## Cd4ZnTe5 (R3m)
r2SCAN+rVV10 results
G: 15 GPa
modulus of elasticity in tension: 40 GPa

## LiAlTiO4 (P4_322)
DFT (r2SCAN) results
G: 92 GPa
modulus of elasticity in tension: 230 GPa

## ordered Mo3Ge0.5Si0.5 (Pm-3)
DFT (r2SCAN) results
G: 135 GPa
modulus of elasticity in tension: 345 GPa

## Hf14ZrMoO32 (P1)
DFT (r2SCAN) results
G: 103 GPa
modulus of elasticity in tension: 265 GPa

## LaLuSe3 (Cmcm)
r2SCAN+rVV10 results
G: 35 GPa
modulus of elasticity in tension: 90 GPa

## Hg2CdZnS4 (I-4)
r2SCAN+rVV10 results
G: 18 GPa
modulus of elasticity in tension: 50 GPa

## Fe8N (I4/mmm)
DFT (r2SCAN) results
G: 83 GPa
modulus of elasticity in tension: 217 GPa

## Ni7Pt (Fm-3m)
DFT (r2SCAN) results
G: 98 GPa
modulus of elasticity in tension: 255 GPa

## Zr3Ta2Ga3 (P6_3/mcm)
DFT (r2SCAN) results
G: 91 GPa
modulus of elasticity in tension: 227 GPa

## PdAl8Si7O28 (P1)
DFT (r2SCAN) results
G: 76 GPa
modulus of elasticity in tension: 190 GPa

## Y5Pd2Te2 (Cmce)
DFT (PBEsol) results
G: 22 GPa
modulus of elasticity in tension: 60 GPa

## SnV4O12 (C2)
r2SCAN+U results
G: 23 GPa
modulus of elasticity in tension: 59 GPa

## AgMgGaTe3 (C222)
r2SCAN+rVV10 results
G: 15 GPa
modulus of elasticity in tension: 41 GPa

## Sm3BiO6 (R-3)
DFT (r2SCAN) results
G: 50 GPa
modulus of elasticity in tension: 135 GPa

## YMgFe4 (F-43m)
DFT (r2SCAN) results
G: 52 GPa
modulus of elasticity in tension: 132 GPa

## Mo16FeNi31 (Fmm2)
DFT (r2SCAN) results
G: 99 GPa
modulus of elasticity in tension: 262 GPa

## TaRhGa (Pnma)
DFT (r2SCAN) results
G: 64 GPa
modulus of elasticity in tension: 172 GPa

## Ta2WRe (Fm-3m)
DFT (r2SCAN) results
G: 124 GPa
modulus of elasticity in tension: 324 GPa

## LiMgGa2 (I4/mmm)
r2SCAN+rVV10 results
G: 33 GPa
modulus of elasticity in tension: 82 GPa

## ZrTiAs (I4/mmm)
DFT (r2SCAN) results
G: 78 GPa
modulus of elasticity in tension: 198 GPa

## LaNi2Cu3 (P6/mmm)
DFT (r2SCAN) results
G: 53 GPa
modulus of elasticity in tension: 140 GPa

## Mn3Al10 (P6_3/mmc)
DFT (r2SCAN) results
G: 72 GPa
modulus of elasticity in tension: 175 GPa

## Cu2Ga2Te3S (C2)
r2SCAN+rVV10 results
G: 30 GPa
modulus of elasticity in tension: 79 GPa

## Bi2O2(SO4) (C2/c)
DFT (r2SCAN) results
G: 40 GPa
modulus of elasticity in tension: 106 GPa

## MgHf4N5 (I4/m)
DFT (r2SCAN) results
G: 182 GPa
modulus of elasticity in tension: 443 GPa

## NbNi31 (I4/mmm)
DFT (r2SCAN) results
G: 102 GPa
modulus of elasticity in tension: 264 GPa

## Li4ZrTiN4 (P-3m1)
DFT (r2SCAN) results
G: 122 GPa
modulus of elasticity in tension: 284 GPa

## Hf5ZrC6 (C2/m)
DFT (r2SCAN) results
G: 190 GPa
modulus of elasticity in tension: 453 GPa

## Tm3Y2Pt4 (P21/c)
DFT (r2SCAN) results
G: 22 GPa
modulus of elasticity in tension: 61 GPa

## V6IrGe (Pm-3)
DFT (r2SCAN) results
G: 108 GPa
modulus of elasticity in tension: 280 GPa

## BaGe2P2 (P4_2mc)
DFT (r2SCAN) results
G: 35 GPa
modulus of elasticity in tension: 86 GPa

## TbFe6Ga6 (Immm)
DFT (r2SCAN) results
G: 72 GPa
modulus of elasticity in tension: 182 GPa